DFT results

CsSmS2 [R-3m] by r2SCAN+rVV10 => field gradient Vzz (Cs) -16.3 ×10²¹ V/m², field gradient's asymmetry (Cs) 0.00, quadrupole coupling size (Cs) 1.35 MHz, highest NQR line (Cs) 0.289 MHz, field gradient Vzz (S) -0.09 ×10²¹ V/m², field gradient's asymmetry (S) 0.00
Nb2WMn [P4/mmm] by r2SCAN => interband ε2 (0.5 eV) 79, interband ε2 (0.75 eV) 59, interband ε2 (1 eV) 55, interband ε2 (1.25 eV) 46, interband ε2 (1.5 eV) 42, interband ε2 (2 eV) 29
Zr5SnSi2 [I4/mcm] by r2SCAN => absorption of a small sphere in water (400 to 700 nm) 15 μm²/μm³, absorption of a small sphere in water (700 to 1350 nm) 7.0 μm²/μm³
ZrPd7 [I4/mmm] by r2SCAN => shear modulus 67.5 GPa, Young's modulus 180 GPa, Poisson ratio 0.33, density 11.2 g/cm³, hydrostatic bulk modulus 180 GPa, universal anisotropy index 0.80
SmPtF7 [P21/c] by r2SCAN => elastic constant (C46) -21.5 GPa
BaP3 [C2/m] by GW (G0W0 from r2SCAN) => calculated band gap 1.3 eV
VMn2Co [Fm-3m] by r2SCAN => nearest neighbours (Mn–Co) 2.53 Å, nearest neighbours (V–Mn) 2.53 Å
Mg3Pd2Cu [Cmmm] by r2SCAN => permittivity at 633 nm (ε1) -11, permittivity at 633 nm (ε2) 5.3
Pd5IrSe12 [C2/m] by r2SCAN+rVV10 => volume 21 Å³/atom
RuRh6Zn [P4/mmm] by r2SCAN => interband ε2 (3 eV) 18, interband ε2 (5 eV) 5.0
Y-CsSnI3 by r2SCAN+rVV10 => hole mass (along b) 0.97 m_e, hole mass (along c) 1.1 m_e, hole mass (along a) 1.2 m_e
SrIr2Zn [R-3m] by r2SCAN => volume 23 Å³/atom
delta-Cu7In3 by r2SCAN => elastic constant (C45) -3.4 GPa, elastic constant (C46) 5.2 GPa, elastic constant (C56) 6.1 GPa
Sr2Ir2Sn [C2/c] by r2SCAN => mean Bader basin volume (Sr) 19.2 Å³, mean Bader basin volume (Ir) 29.5 Å³, mean Bader basin volume (Sn) 26.5 Å³
BaCu2Zn2As3 [Cmcm] by r2SCAN => electrons per atom (filled shells, Ba 5p) 6.0, band centre from the Fermi level (filled shells, Ba 5p) -13.57 eV, electrons per atom (filled shells, Cu 3d) 9.8, band centre from the Fermi level (filled shells, Cu 3d) -2.79 eV, electrons per atom (filled shells, Zn 3d) 10, band centre from the Fermi level (filled shells, Zn 3d) -7.41 eV
SrAgZnSn2 [I-4m2] by r2SCAN => states at the Fermi level per eV per atom of its element (Sr 4d) 0.22, states at the Fermi level per eV per atom of its element (Ag 4d) 0.052, states at the Fermi level per eV per atom of its element (Zn 3d) 0.007, states at the Fermi level per eV per atom of its element (Sn 5s) 0.025, states at the Fermi level per eV per atom of its element (Sn 5p) 0.32
TaRu2Zn [P4/mmm] by r2SCAN => mean interband ε2 from 800 to 2500 nm 23
RbNiPuBr6 [P-31c] by r2SCAN+U => electrons per atom (filled shells, Rb 4p) 6.0, band centre from the valence band top (filled shells, Rb 4p) -10.08 eV, electrons per atom (filled shells, Ni 3d) 8.3, band centre from the valence band top (filled shells, Ni 3d) -4.01 eV, electrons per atom (filled shells, Pu 6d) 1.8, electrons per atom (filled shells, Pu 5f) 5.2
LuPoBr [Pmmn] by r2SCAN+rVV10 => field gradient Vzz (Br) -12.0 ×10²¹ V/m², field gradient's asymmetry (Br) 0.50, quadrupole coupling size (Br) 89.5 MHz, highest NQR line (Br) 46.6 MHz
SrMg4Ga2 [Cmmm] by r2SCAN => states at the Fermi level 0.40 per eV per atom
La5GeS5 [C2/m] by r2SCAN+rVV10 => band centre from the Fermi level (filled shells, Ge 4p) -1.44 eV, electrons per atom (filled shells, S 3p) 4.6, band centre from the Fermi level (filled shells, S 3p) -3.72 eV
La3Hf [I4/mmm] by r2SCAN => elastic constant (C11) 54.5 GPa, elastic constant (C12) 22.8 GPa, elastic constant (C13) 29.0 GPa, elastic constant (C33) 58.9 GPa, elastic constant (C44) 28.8 GPa, elastic constant (C66) 25.9 GPa
Ba5Sc6O14 [Cmc21] by r2SCAN => electrons per atom (filled shells, Ba 5p) 6.0, band centre from the valence band top (filled shells, Ba 5p) -10.34 eV, electrons per atom (filled shells, Sc 3d) 1.3, band centre from the valence band top (filled shells, Sc 3d) -1.61 eV, electrons per atom (filled shells, O 2p) 5.1, band centre from the valence band top (filled shells, O 2p) -1.23 eV
CsZr2Br9 [P2/c] by r2SCAN+rVV10 => nearest neighbours (Zr–Br) 2.51 Å, nearest neighbours (Cs–Br) 3.75 Å
Sr3SbAs [P21/c] by r2SCAN+rVV10 => formation energy -1.3 eV/atom
Fe4Rh [I4/m] by r2SCAN => interband ε2 (3 eV) 17, interband ε2 (5 eV) 6.6
Nb5Mo3 [P4/mmm] by r2SCAN => resistivity times mean free path along worst axis 9.78 ×10⁻¹⁶ Ω m²
BaRh4Si4 [I4/m] by r2SCAN => field gradient Vzz (Si) 4.42 ×10²¹ V/m², field gradient's asymmetry (Si) 0.75
AgCdVO4 [Pnma] by r2SCAN => shear modulus 31.6 GPa, Young's modulus 86.0 GPa, Poisson ratio 0.36, density 5.94 g/cm³, hydrostatic bulk modulus 105 GPa, universal anisotropy index 0.02
Mg2Ni2Zn [Immm] by r2SCAN => quadrupole coupling size (Ni) 16.0 MHz, highest NQR line (Ni) 8.02 MHz, field gradient Vzz (Zn) 8.01 ×10²¹ V/m², field gradient's asymmetry (Zn) 0.88, quadrupole coupling size (Zn) 23.6 MHz, highest NQR line (Zn) 6.38 MHz
TlPu2Br6 [P-31m] by r2SCAN+U => formation energy -1.8 eV/atom
CrPO4·H2O [C2/c] by r2SCAN+U => formation energy -2.0 eV/atom